First-principles data

The 21 Ga atoms in amorphous In-Ga-Zn oxide (In:Ga:Zn = 1:3:6) (defect-free, quenched sample 5) was studied in HSE06 on r²SCAN geometries (remark: such values missed their lab check; a learned potential made the glass), where its average absolute nuclear quadrupole coupling constant C_Q of ⁷¹Ga across all sites equals 16.5 MHz, its site-averaged magnitude of the ⁷¹Ga NMR quadrupolar coupling C_Q (15 sites with 4 O in the first coordination shell) equals 15.3 MHz and its site-averaged magnitude of the ⁷¹Ga NMR quadrupolar coupling C_Q (6 sites with 5 O in the first coordination shell) equals 19.2 MHz.

Within HSE06 on r²SCAN geometries, the 48 Ga atoms in amorphous Ga-Zn-O with Ga:Zn = 2:1 (quenched, defect-free, sample ID 7) (remark: such values missed their lab check; a learned potential made the glass) is found to have an average absolute nuclear quadrupole coupling constant C_Q of ⁷¹Ga across all sites of 17.3 MHz, a site-averaged magnitude of the ⁷¹Ga NMR quadrupolar coupling C_Q (42 sites with 4 O in the first coordination shell) of 17.0 MHz and a site-averaged magnitude of the ⁷¹Ga NMR quadrupolar coupling C_Q (6 sites with 5 O in the first coordination shell) of 19.3 MHz.

The 36 Ga atoms in amorphous Ga-Zn oxide (Ga:Zn = 1:1) (defect-free, quenched sample 3) was studied in r2SCAN meta-GGA (remark: such values missed their lab check; a learned potential made the glass), where its average absolute nuclear quadrupole coupling constant C_Q of ⁷¹Ga across all sites equals 16.5 MHz, its site-averaged magnitude of the ⁷¹Ga NMR quadrupolar coupling C_Q (28 sites with 4 O in the first coordination shell) equals 15.6 MHz and its site-averaged magnitude of the ⁷¹Ga NMR quadrupolar coupling C_Q (8 sites with 5 O in the first coordination shell) equals 19.6 MHz.

Within r2SCAN meta-GGA, the 60 Ga atoms in amorphous Ga-Zn-O with Ga:Zn = 5:1 (quenched, defect-free, sample ID 7) (remark: such values missed their lab check; a learned potential made the glass) is found to have an average absolute nuclear quadrupole coupling constant C_Q of ⁷¹Ga across all sites of 16.8 MHz, a site-averaged magnitude of the ⁷¹Ga NMR quadrupolar coupling C_Q (41 sites with 4 O in the first coordination shell) of 16.3 MHz, a site-averaged magnitude of the ⁷¹Ga NMR quadrupolar coupling C_Q (16 sites with 5 O in the first coordination shell) of 17.3 MHz and a site-averaged magnitude of the ⁷¹Ga NMR quadrupolar coupling C_Q (3 sites with 6 O in the first coordination shell) of 21.9 MHz.